DFT results

Task: estimate the HSE06 result for the (112) surface of MgCrO4 (space group Cmcm) (ending in O over O, from the bulk band edges).
Answer: conduction band minimum below the vacuum level 5.35 eV